Calculated properties

When Cd3HgS2Te2 (P3m1) (-1% uniaxial strain along [0001]) is calculated with r²SCAN, the wavenumber of the lowest-lying optical phonon at the Brillouin zone centre (negative if imaginary) is 17.40 cm-1.
When Rh2 Ti1 V3 (P4mm) is calculated with PBEsol, the volume is 13.5 Å³ per atom.
When Hf1 S2 Se2 Te2 Zr2 (Cm) (under biaxial strain of +1.2% in the (001) plane) is calculated with rVV10, the D(E) averaged from about 0.2 eV below to about 0.2 eV above EF is 0.150 states/eV per atom, the total energy per atom referenced to zero strain is 1.394 meV per atom and the average in-plane stress (tensile positive) is 0.716 GPa.
We ran PET-OMat-S (machine-learned potential) on Mn3 Ti2 Y1 (P4/mmm) (remark: without LO-TO splitting) and found that its ω_max(Γ) is 232 cm-1.